According to r2SCAN meta-GGA, Fr3Rb2IO6 (C2/m) has an electron effective mass me* at 10° from a of 0.31 m_0, an electron mass parallel to the b-axis of 0.36 m_0 and an electron effective mass at 10° from c* of 0.38 m_0.

According to HSE06 hybrid DFT, Li4CuWO6 (C2) has a calculated min. direct gap of 3.48 eV and a calculated band gap with SOC of 3.40 eV.